Simulation summary

With HSE06-D3(BJ)//r²SCAN+rVV10, we obtain for the etch reaction 1/2 In2O3(s) + 3 HCl(g) + PEt3(g) → InCl3(PEt3)(g) + 1.5 H2O(g) of bulk solid phase of In2O3 in Ia-3 (remark: only r2SCAN+rVV10 has a lab check's verdict; the last uptake includes an O atom's return to its site) an overall energy of reaction per atom etched of -2.07 eV.